{"formula": "CoNi2", "sg": "I4/mmm", "case": "(001) biaxial strain, ε = -1%", "xc": "PBEsol+DMFT", "largest lasting magnetic moment of any d shell in the paramagnetic regime [Bohr magnetons]": 1.055, "maximum instantaneous local moment of a d shell [Bohr magnetons]": 1.677, "ratio of the quasiparticle effective mass to the band mass": 2.420}